Computed values

[CHGNet 0.3.0 (machine-learned potential)] L21 Co2MnSb, external pressure of 3 GPa: volume = 13.3 Å³/atom
[PET-OMAD-S (machine-learned potential)] rock-salt BaO in Fm-3m: volume = 20.9 Å³/atom
[PBEsol] Sc3TiSn2N2 in P3m1: volume = 15.8 Å³/atom
[r2SCAN] Zr3Au2In in P4/mmm: volume = 20.3 Å³/atom